First-principles data

Within LAK on r²SCAN geometries, InAlP2, P-4m2 phase, with 6.25% of P replaced by Ge (1.4 × 10^21 cm^-3) (ordered alloy, periodically repeated neutral dopants, lattice constants fixed at the undoped r2SCAN values, no SOC) (remark: not checked against measurements; its carriers are neither clearly free nor bound; the valence band edge is ill-defined) is found to have a calculated mean position of the minority-spin Ge p level in the band gap with respect to the valence band top of 0.53 eV, a calculated bottom of the Ge p in-gap level in the minority-spin channel, referenced to the valence band maximum of 0.40 eV, a calculated top of the minority-spin-channel Ge p defect band in the gap, referenced to the VBM of 0.79 eV, a filling of the minority-spin Ge p level in the gap of 0.0 % and a Ge site projection of the spin-minority Ge p-derived gap state of 28 %.
InAlP2 (P-4m2) with Ge replacing 3.12% of the P atoms, i.e. 6.8×10²⁰ Ge atoms per cm³ (ordered alloy, periodically repeated neutral dopants, lattice constants fixed at the undoped r2SCAN values, no SOC) was studied in TASK on r²SCAN geometries (remark: not checked against measurements; the valence band edge is ill-defined), where its calculated mean position of the minority-spin Ge p level in the band gap with respect to the valence band top equals 0.56 eV, its calculated bottom of the Ge p in-gap level in the minority-spin channel, referenced to the valence band maximum equals 0.51 eV, its calculated top of the minority-spin-channel Ge p defect band in the gap, referenced to the VBM equals 0.72 eV, its filling of the minority-spin Ge p level in the gap equals 0.0 % and its Ge site projection of the spin-minority Ge p-derived gap state equals 28 %.